Computed values

Crystal	Space group	System	Method	Remark	Result
cubic CdMg3Te4	P-43m	interstitial O atom (O_i), ordered alloy	DFT-HSE06	a lower state may be missing; spin-orbit coupling matters here, and is left out; the host's gap may be too narrow; this method missed its lab check	(+1/0) charge transition level above the VBM 0.17 eV; (+1/0) charge transition level below the CBM 2.59 eV; (0/−2) charge transition level above the VBM 1.40 eV; (0/−2) charge transition level below the CBM 1.36 eV
tetragonal Nb4N3	I4/mmm	interstitial Ge atom (Ge_i)	PBEsol on r2SCAN geometries	not checked against measurements	dissolution energy of Ge, referenced to bulk Ge 3.38 eV
Q³ α-cristobalite SiO2(101) surface (4.9 SiOH nm⁻²)	-	band of the rock of CH2 bonded to C and O (the highest in wavenumber of 3 such; one mode per cell) at the reacting site after the step O-HfCl3* + glycol → O-HfCl2(OCH2CH2OH)* + HCl (earlier: HfCl4 binds at O-H and loses Cl as HCl), simulation cell of 1.6 nm²	r2SCAN+rVV10	such values missed their lab check in r2SCAN+rVV10; the product may have lower forms	ν̃_harm 1121 cm⁻¹
baddeleyite (zirconia)	-	Nb dopant on a Zr site (Nb_Zr), charge 0, spin 1/2, about C1 symmetry, nucleus: Zr with 7 O at 2.05 to 2.28 Å, 3.43 Å from the atom with the most spin	r2SCAN on HSE06 geometries	hardly checked against measurements for such a metal; the isotropic part is numerically unsure by about 3 MHz; the isotropic part lacks core polarization; in a test radical the isotropic part was over 25% off the all-electron value	isotropic hyperfine parameter a for zirconium-91 -10.8 MHz
amorphous HfO2 between Ti3AlC(001) electrodes	-	added O atom (bonded to 1 Al at 1.82 Å and 2 Hf at 2.00 to 2.13 Å; 1.8 Å into the amorphous HfO2 from the electrode's outer plane) at interstitial O (1.8 Å into the amorphous HfO2 from the electrode's outer plane) in a stack	PBEsol ΔSCF on r2SCAN geometries	atoms' shifts narrowly missed their lab check; one small model of the interface; the stack's own moments are left out; the oxide's binding energies are probably too high	O 1s core-electron binding energy (CEBE) from the Fermi level, with one-line calibration to experiment 531.06 eV
fluorine-terminated m-ZrO2(-111) with a F surface density of 18.0 nm⁻²	-	reaction Zr* + F* + HNMe2(g) → Zr(NMe2)* + HF(g) at a top Zr atom (originally bonded to 6 F; already out on the surface, 6.4 Å from its lattice site), 1.33 nm² supercell with the surface rebuilt	ωB97M-V//r2SCAN+rVV10	not checked against measurements; includes a rearrangement of the surface; the surface has many rebuilt forms, and lower ones may exist; the surface is metastable, as it has a lower form	ligand uptake energy (negative = exothermic) 0.69 eV
alpha-Al2O3	R-3c	interstitial Ru, charge +3, spin 1/2, about C1 symmetry, nucleus: Al with 6 O at 1.85 to 1.99 Å, 3.37 Å from the atom with the most spin, the higher in isotropic coupling's size of 2 such	DD-PBE0 on HSE06 geometries	-	local spin population from Voronoi analysis 0.003 electrons
In2O3 with an amorphous structure	-	In atom (with a share of the trapped electrons; neighbours O at 2.07, 2.19 and 2.27 Å; nearest metal In at 3.05 Å; 4.07 Å from the defect) at interstitial H (charge -1; as a hydroxyl; nearest metals In at 2.6 Å, In at 2.7 Å, In at 2.8 Å, In at 2.8 Å and In at 2.9 Å)	HSE06 on r2SCAN geometries	such values missed their lab check, which had only other elements; a learned potential made the glass; metals trap two of the electrons, and in HSE06 such forms are almost never as stable as charge +1; includes a lasting rearrangement of the glass	¹¹⁵In C_Q -356 MHz; EFG asymmetry parameter η 0.53
wurtzite GaN	P63mc	Ca on Ga's site next to a vacancy of N, charge +1, spin 1/2, about Cs symmetry, nucleus: Ga with 3 N at 1.88 to 1.89 Å, 3.61 Å from the atom with the most spin	DFT-HSE06	-	⁶⁹Ga quadrupolar coupling constant C_Q 90.7 MHz; EFG asymmetry parameter η 0.06; local spin population from Voronoi analysis 0.126 electrons; p-orbital spin population in the atom's PAW sphere 0.028 electrons; N_d↑ − N_d↓ in the atom's PAW sphere 0.008 electrons
Hf0.5Zr0.5O2 (polar orthorhombic, No. 29) doped with Sc and P on 9.38% and 9.38% of the cation sites respectively	-	unstressed, disorder represented by a single Hf13Zr13Sc3P3O64 quasirandom cell	r2SCAN+rVV10	-	effective coordination number around Sc 6.0; average bond distance of Sc to its bonded neighbors 2.134 Å; effective coordination number around Hf 6.1; average bond distance of Hf to its bonded neighbors 2.104 Å; effective coordination number around Zr 6.4; average bond distance of Zr to its bonded neighbors 2.131 Å
bare CoSi2(111), ending in a Si-Co-Si trilayer	-	Ga atom (in Cl2Ga; bonded to 2 Cl, and to Co and Si of the surface) of reacted GaCl3 (split into Cl2Ga (on Co and Si) and Cl (on Co and Si)), coverage 0.91 per nm²	r2SCAN ΔSCF on r2SCAN+rVV10 geometries	its lab check passed, but had no case like this; its calibration, in a metal, may not carry over; other products may be lower	Ga 2p3/2 core-level binding energy (CLBE, Fermi-level reference, aligned to one measured peak) 1117.29 eV
a-InGaZnO (In:Ga:Zn = 1:1:2)	-	Zn atom (bonded to 4 O and 1 H; to 4 O without the defect; 2.08 Å from the defect) at an O vacancy with one H 3.7 Å away (charge -1; as H on metal; the missing O was bonded to 2 Ga and 1 Zn; the metals nearest to the vacant site are Zn at 1.4 Å, In at 1.9 Å, Zn at 2.3 Å, Ga at 3.0 Å and Zn at 3.3 Å)	DFT-r2SCAN	such values missed their lab check; a learned potential made the glass; metals trap two of the electrons, and in HSE06 such forms are almost never as stable as charge +1	nuclear quadrupole coupling constant C_Q of ⁶⁷Zn -12.9 MHz; EFG asymmetry parameter η 0.27
Sr-doped polar orthorhombic Hf0.5Zr0.5O2 (Pca2₁) with Sr on 6.25% of cation sites and charge-compensating vacancies on 3.12% of O sites	-	(001)-oriented film at 0% epitaxial strain, biaxial, one Hf15Zr15Sr2O62 special quasirandom structure, uniform switching through the Pbcm phase, oxygen ions passing through the cation planes	r2SCAN+rVV10	this method missed its lab check; real films switch at far lower fields	intrinsic coercive field from max. dE/dP along the path, forward switching 17.1 MV/cm; intrinsic E_c from the steepest slope of the path (backward) 17.4 MV/cm
a-InZnO (In:Zn = 1:1)	-	O atom (bonded to 3 In and 1 Zn; 3.70 Å from the defect) at an O vacancy (charge +2; the missing O was bonded to 1 In and 2 Zn; nearest metals Zn at 2.1 Å, Zn at 2.1 Å, In at 2.5 Å, In at 3.4 Å and Zn at 3.5 Å)	LAK on r2SCAN geometries	such values missed their lab check; a learned potential made the glass	¹⁷O C_Q 3.02 MHz
Ti at the coincidence-site interface joining W(001) to TiN(001)	-	most compressed W site, solute density 1/0.80 nm⁻², coincidence cell 8:9, twist 45°, ε(TiN) = -0.2%, -0.2%	DFT-r2SCAN	not checked against measurements; an idealized interface, with no sites tried inside the TiN	E_seg vs. substitutional solute in bulk W (E_seg < 0: segregation favored) -0.34 eV
wurtzite zinc oxide	P6_3mc	Pt dopant on a Zn site (Pt_Zn), neutral, 2 unpaired electrons, off-centre Pt, 1×10²⁰ cm⁻³ defects, direction-averaged	r2SCAN + T-matrix and Boltzmann transport	this method missed its lab check; leaves out scattering by the defect's spin or reorientation; rough, as an atom is too loosely held to be harmonic	κ_L at 200 K 29.7 W/(m K); κ_L at 400 K 18.7 W/(m K); κ_L at 600 K 13.2 W/(m K)
Si impurity at the coincidence interface of (111)-oriented Cu and (0001)-oriented Ti	-	areal solute density 1/0.66 nm⁻², commensurate 4:3 surface cells, θ = 30°, ε(Ti) = -0.6%, -0.6%	RPBE	the same calculation in r2SCAN missed its lab check; an idealized interface, with no sites tried inside the Ti; the conductor would break within itself first	ΔW_sep per solute atom (Rice-Wang), solute on the Cu fracture surface, negative for embrittlement 0.07 eV
dissociation of adsorbed HCHO into adsorbed HCO and H on I-precovered Mo(110) (6.2 I atoms per nm²)	-	A = 1.12 nm²	rev-vdW-DF2	not checked against measurements	reaction energy at infinite separation of the adsorbed species -0.58 eV
tetragonal AlTiN2	I4_1/amd	Be dopant on a Ti site (Be_Ti), ordered alloy	RPBE on r2SCAN geometries	not checked against measurements	heat of solution of beryllium (references: bulk Be and bulk Ti) 1.86 eV
a-InGaZnO (In:Ga:Zn = 1:4:1)	-	O atom (bonded to 4 Ga; 3.45 Å from the defect) at interstitial H (charge -1; as a hydroxyl; nearest metals Ga at 2.4 Å, Ga at 2.6 Å, Zn at 2.7 Å, Ga at 2.8 Å and In at 3.0 Å)	LAK on r2SCAN geometries	such values missed their lab check; a learned potential made the glass; it may ionize in a larger cell; metals trap two of the electrons, and in HSE06 such forms are almost never as stable as charge +1	¹⁷O C_Q 1.52 MHz
gallium on the silicon site near the interface of Si3N4 on polar-face Al0.25Ga0.75N	-	5.0 Å into the amorphous Si3N4 from interface 2, the N face, (000-1), of Al0.25Ga0.75N against Si3N4, at a site bonded to 4 N, Fermi level at the VBM of Al0.25Ga0.75N, against α-Ga and Si	DFT-r2SCAN	one site in one model; not checked against measurements	ΔE_f, charge state 0 1.97 eV; ΔE_f, charge state -1 3.79 eV
bare (100)-oriented TiN surface	-	ordered monolayer of the thiol C7H8S (R-SH → RS* + ½ H2, R = benzyl), molecules packed at 3.2 per nm², 2 to a cell	rev-vdW-DF2	this kind of calculation missed its lab check	monolayer thickness (top atom of the uncoated surface to top atom of the molecules, excluding H) 6.0 Å
heavily doped InGaZnO4 (R3m) in which 3.1×10²¹ tin atoms per cm³ replace 25% of the zinc atoms	-	Ga–Zn layer-segregated crystal, periodically repeated neutral dopant, fixed undoped r2SCAN cell, mirror-only (m) site	DFT-r2SCAN	not checked against measurements; the host is distorted throughout the cell; another form is close in energy, and other methods may prefer it	mean Sn nearest-neighbour bond length 2.188 Å; shortest nearest-neighbour bond length at the tin atom 2.118 Å; longest first-neighbour distance around the tin atom 2.353 Å; off-site displacement of the tin atom 0.27 Å; average distance from the original host atom to its nearest neighbors before substitution 1.987 Å; mean Δa/a_0 (free cell) 1.083 %
a-InGaZnO (In:Ga:Zn = 1:3:6)	-	H atom (neighbours Ga at 1.64 Å (which has 4 O), Zn at 1.78 Å (4 O); nearest O at 2.44 and 2.47 Å) at an O vacancy holding one H (charge 0; as H on metal; the missing O was bonded to 1 Ga and 3 Zn; nearest metals Zn at 1.5 Å, Ga at 2.0 Å, Zn at 2.5 Å, Ga at 3.1 Å and Zn at 3.1 Å)	HSE06 on r2SCAN geometries	not checked against measurements; a learned potential made the glass; this form is never the stable one in HSE06	¹H isotropic hyperfine coupling constant 12.7 MHz; smallest-magnitude principal value of the ¹H hyperfine tensor 11.0 MHz; intermediate-magnitude principal value of the ¹H hyperfine tensor 11.6 MHz; largest-magnitude principal value of the ¹H hyperfine tensor 15.4 MHz